crystal, space group, system, functional, remark, result
amorphous InGaZnO4 quenched at 270 K/ps, -, "O atom (of a hydroxyl; neighbours Zn at 2.00 Å (which has 5 O), Ga at 2.05 Å (6 O), In at 2.25 Å (6 O); H at 0.975 Å; 0.97 Å from the defect) at interstitial H (charge -1; as a hydroxyl; nearest metals Zn at 2.5 Å, Ga at 2.8 Å, In at 2.9 Å, Zn at 3.0 Å and Ga at 3.1 Å)", HSE06 ΔSCF on r²SCAN geometries, "a learned potential made the glass; metals trap two of the electrons, and in HSE06 such forms are almost never as stable as charge +1; includes a lasting rearrangement of the glass; without the cell's charged background, about 0.2 eV higher per unit of positive charge", oxygen 1s core-level binding energy minus its mean value in the film without defects 1.50 eV
a-Al2O3 on a-InGaZnO4, -, O atom (bonded to 3 Al at 1.78 to 1.89 Å; 2.9 Å from the defect's centre; 5.3 Å into the amorphous Al2O3 from the interface) at an O vacancy with added Cl (charge +1; 5.2 Å into the amorphous Al2O3 from the interface) in a stack, HSE06 ΔSCF, atoms' shifts narrowly missed their lab check; one small model of the interface, O 1s binding energy shift with respect to the same atom without the defect 0.73 eV
amorphous oxide of In and Zn in the atomic ratio 1:5, -, "O atom (of a hydroxyl; neighbours Zn at 1.97 Å (which has 5 O), Zn at 2.03 Å (5 O), Zn at 2.10 Å (5 O); H at 0.969 Å; 0.97 Å from the defect) at interstitial H (charge +1; as a hydroxyl; nearest metals Zn at 2.4 Å, Zn at 2.5 Å, Zn at 2.6 Å, Zn at 2.6 Å and Zn at 2.7 Å)", LAK ΔSCF on r²SCAN geometries, "a learned potential made the glass; includes a lasting rearrangement of the glass; without the cell's charged background, about 0.2 eV higher per unit of positive charge", oxygen 1s core-level binding energy minus its mean value in the film without defects 1.44 eV
"hydroxylated MgO(111), with 13.1 bridging OH per nm²", -, "O atom (in HMgO; bonded to H and Mg) of the adsorbed product of the step O-Mg(C5H5)* + H2O → O-Mg(OH)* + CpH (earlier: MgCp2 binds at O-H and loses Cp as CpH), coverage 1.09 per nm²", PBEsol ΔSCF on r²SCAN+rVV10 geometries, not checked against measurements; the product may have lower forms, XPS chemical shift of O 1s vs. O bonded to 2 H in H2O(g) -6.26 eV
Al2O3/In0.5Ga0.5As(001) with the substrate ending in a cation plane, -, "O atom (bonded to 1 Al at 1.78 Å, 1 Ga at 1.86 Å and 1 In at 2.14 Å; 0.3 Å into the In0.5Ga0.5As from the interface) in a stack", r²SCAN ΔSCF on HSE06 geometries, atoms' shifts narrowly missed their lab check; one small model of the interface; the alloy is an ordered stand-in; includes this model's interface dipole, EB − ⟨EB⟩ for O 1s (average taken inside the amorphous Al2O3) -1.28 eV
HfO2/SiO2 gate stack on Si(001), -, O atom (bonded to 1 Si at 1.61 Å and 2 Hf at 2.11 to 2.26 Å; 0.4 Å into the amorphous SiO2 from the SiO2/HfO2 interface nearest the channel's lower face) in a stack, PBEsol ΔSCF on HSE06 geometries, atoms' shifts narrowly missed their lab check; one small model of the interface, "O 1s CLS (ref. mean BE inside a-SiO2 on the upper channel surface) -0.36 eV; O 1s binding energy shift due to initial-state effects, relative to the line averaged over the interior of the amorphous SiO2 film on the channel's upper side 0.24 eV; final-state contribution to the O 1s core-level shift relative to the mean line inside the amorphous SiO2 on the upper face of the channel -0.60 eV"
monoclinic O2Zr, P21/c, "germanium substitutional on zirconium, charge 0, atom: O with 3 Zr at 2.06 to 2.12 Å, 2.9 Å from the defect", PBEsol ΔSCF on r²SCAN geometries, such values missed their lab check, oxygen 1s core-electron binding energy minus its value at the same site in the defect-free lattice -0.60 eV; O 1s core-level binding energy shift relative to the average over O sites in the perfect crystal -0.37 eV
amorphous SiO2 surface at a coverage of 4.1 OH per nm², -, "O atom (in O2S; bonded to S) of reacted SO2 (inserted into a surface Si-O bond), surface coverage 0.69 nm⁻²", PBEsol ΔSCF on r²SCAN+rVV10 geometries, "not checked against measurements; one small patch, and a learned potential made the glass; the surface is metastable, as it has a lower form; other products may be lower", O 1s XPS chemical shift referenced to the O atom bonded to S in the free SO2 molecule -1.72 eV
amorphous InGaZnO_x (In/Ga/Zn molar ratio 1/1/4), -, "O atom (neighbours Zn at 2.01 Å (which has 4 O), Zn at 2.03 Å (4 O), In at 2.14 Å (5 O), In at 2.22 Å (5 O)), quenched sample no. 1, free of defects", HSE06 ΔSCF on r²SCAN geometries, not checked against measurements; a learned potential made the glass, oxygen 1s core-level binding energy minus its mean value in the film without defects 0.31 eV
rutile O2Ti, -, "pair made of the hydrogen interstitial and a titanium vacancy defect, charge -3, atom: O with 2 Ti at 1.80 to 1.81 Å, 2.1 Å from the defect", HSE06 ΔSCF on r²SCAN geometries, such values missed their lab check, O 1s binding energy shift with respect to the pristine bulk -0.50 eV
Cu(111) (clean surface), -, "O atom (bonded to S, and to Cu of the surface) of intact adsorbed SO2, surface coverage 1.14 nm⁻²", RPBE ΔSCF on r²SCAN+rVV10 geometries, not checked against measurements, O 1s binding energy shift relative to O bonded to S in gas-phase SO2 (work function of the adsorbate-free surface added) -4.93 eV
amorphous In-Ga-Zn oxide (In:Ga:Zn = 3:2:1), -, "O atom (of a hydroxyl; neighbours In at 2.15 Å (which has 6 O), In at 2.19 Å (5 O), Zn at 2.42 Å (5 O); H at 0.985 Å; 0.98 Å from the defect) at interstitial H (charge +1; as a hydroxyl; nearest metals In at 2.4 Å, In at 2.6 Å, Ga at 2.6 Å, Ga at 2.6 Å and Zn at 2.7 Å)", HSE06 ΔSCF on r²SCAN geometries, "a learned potential made the glass; without the cell's charged background, about 0.2 eV higher per unit of positive charge", oxygen 1s core-level binding energy minus its mean value in the film without defects 1.14 eV
amorphous InGaZnO_x (In/Ga/Zn molar ratio 1/3/6), -, "O atom (neighbours Ga at 1.85 Å (which has 3 O), Zn at 1.99 Å (4 O), In at 2.17 Å (5 O); 2.41 Å from the defect) at an O vacancy (charge 0; the missing O was bonded to 1 In, 2 Ga and 1 Zn; nearest metals Ga at 1.7 Å, Ga at 1.7 Å, Zn at 1.8 Å, In at 2.7 Å and Ga at 3.2 Å)", LAK ΔSCF on r²SCAN geometries, not checked against measurements; a learned potential made the glass, oxygen 1s core-level binding energy minus its mean value in the film without defects -0.03 eV
Rh(111) (clean surface), -, "O atom (bonded to O, and to 2 Rh of the surface) of intact adsorbed O2, surface coverage 1.01 nm⁻²", r²SCAN ΔSCF on r²SCAN+rVV10 geometries, not checked against measurements, "XPS chemical shift of O 1s vs. O bonded to 2 H in H2O(g) (adsorbate-free surface work function added) -3.56 eV; initial-state O 1s CLS vs O bonded to 2 H in H2O(g), after adding Φ of the adsorbate-free surface 2.96 eV; final-state (FS) term of the O 1s CLS (ref. O bound to 2 H in H2O gas, adsorbate-free surface WF added) -6.52 eV"
a-SiO2 on a-InGaZnO4, -, O atom (bonded to 2 Si at 1.62 to 1.63 Å with an angle of 132°; 5.6 Å into the amorphous SiO2 from the interface) in a stack, r²SCAN ΔSCF on HSE06 geometries, atoms' shifts narrowly missed their lab check; one small model of the interface; includes this model's interface dipole, EB − ⟨EB⟩ for O 1s (average taken inside the amorphous InGaZnO4) 1.91 eV
SiO2/Si(111), -, "O atom (bonded to 2 Si at 1.63 to 1.67 Å with an angle of 138°; 3.7 Å from the defect's centre; 0.8 Å into the amorphous SiO2 from the interface) at a Si dangling bond (backed by three Si, a centre of the Pb family) (charge -1; 0.4 Å into the Si from the interface) in a stack", HSE06 ΔSCF, atoms' shifts narrowly missed their lab check; one small model of the interface, O 1s binding energy shift with respect to the same atom without the defect -0.48 eV